Calculated properties

## tetragonal Rb₂MnCl₅Br in I4mm, Cl_Br⁰, 36-site supercell, all Δμ = 0 relative to the elemental phases
LDA results
remark: doubtful: it includes the strain energy of another functional's geometry
formation energy: -0.23 eV

## monoclinic Sr₅CaO₆ in C2/m, P_O (site 2 of 2), 1/24 substitution
MACE-MPA-0 (machine-learned potential) results
ΔE_sub: 6.26 eV

## monoclinic Sn₃PbHgSe₅ in Cm
r2SCAN results
remark: doubtful: the gap is so narrow that the bands may be crossed or inverted
computed bandgap energy: 0.06 eV

## cubic CaScZnGa in F4̄3m
PBEsol results
mean atomic volume: 20.5 Å³ per atom

## rhombohedral MgPbSe₂ (112̄0) surface in R3m, d_slab = 8.0 Å
mBEEF results
remark: doubtful: it includes the strain energy of another functional's geometry
surface energy: 0.22 J m⁻²

## Pb4S2SeTe in R-3m, (10-10) surface, 5.0 Å film
r2SCAN+rVV10 results
valence band maximum below the vacuum level: 4.99 eV

## orthorhombic NiTeO₄ (110) surface in Imma, d_slab = 6.4 Å
HISS results
remark: not the ground state
magnetic moment per atom: 0.11 μ_B/atom

## orthorhombic CaMg₅Cu₂ (100) surface in Immm, d_slab = 10.2 Å
HSE06 results
computed bandgap energy: 0.00 eV